DFT results

We ran DFT-r2SCAN on BiSn3 (#122) and found that its volume is 29.2 Å³/atom. We ran evGW@r2SCAN on AgAu3In4O8 (R-3m) and found that its computed smallest direct gap is 1.722 eV. When PtNiW2 (#63) is calculated with DFT-r2SCAN, the density of states within about 0.4 eV of the Fermi level is 0.778 states/eV per atom and the energy relative to the Pmmm order is 14.08 meV/atom. We ran SevenNet-l3i5 (machine-learned potential) on Ni5Ru4 (#139) and found that its bulk modulus is 204 GPa. When BeGa2Te4 (I-4) (+1% biaxial strain in the (001) plane) is calculated with PET-OMat-S (machine-learned potential), the energy relative to the unstrained cell is 1.053 meV/atom and the mean in-plane stress, positive in tension is 0.561 GPa. We ran DFT-r2SCAN on Be2CdMgS4 (#156) and found that its energy of formation is -1.09 eV/atom. When Te2PtS6 (#12) ([010] axis strained by +1.5%, remaining dimensions unchanged) is calculated with HSE06+D3, the computed smallest direct gap is 1.533 eV, the energy relative to the unstrained cell is 1.992 meV/atom and the uniaxial stress, positive in tension is 1.871 GPa. We ran WC on PdIn (Pm-3m) (+1.5% biaxial strain in the (111) plane) and found that its density of states within about 0.2 eV of the Fermi level is 0.378 states/eV per atom and its mean Fermi velocity is 9.394 10⁵ m/s. We ran SCAN+rVV10 on InSH (#6) and found that its mean electron mass is 0.32 m_e. We ran DFT-PBEsol on Pt2Pb3 (P-3m1) and found that its lowest optical phonon at the zone centre (negative if imaginary) is 42.33 cm⁻¹. We ran AM05 on AlMo2N (#194) (using the Mo2CrN cell parameters) and found that its density of states within about 0.2 eV of the Fermi level is 0.894 states/eV per atom. When SnSi5N8 (I-4) is calculated with PET-OMAD-S (machine-learned potential), the volume is 10.5 Å³/atom. When Ge3H10Cl2N2O4 (#2) is calculated with DFT (LDA) (remark: doubtful: it includes the strain energy of another functional's geometry), the energy of formation is -0.28 eV/atom. When NiFeMo6Nb8 (#69) is calculated with DFT-PBEsol, the density of states within about 0.4 eV of the Fermi level is 0.783 states/eV per atom. When alpha-trizinc diphosphide (#137) (-1% equibiaxial strain in (001)) is calculated with revPBE0, the computed smallest direct gap is 1.831 eV. Experiment gives unstrained Zn3P2 (tetragonal, P42/nmc) a band gap of 1.5 eV (direct). When HgZnSe2 (P63mc) is calculated with DFT-r2SCAN, the elastic constant C33 is 104.0 GPa, the elastic constant C44 is 17.53 GPa, the Poisson's ratio (Hill average) is 0.343, the longitudinal speed of sound in a polycrystal is 3.469 km/s, the transverse speed of sound in a polycrystal is 1.694 km/s and the elastic Debye temperature is 191.4 K.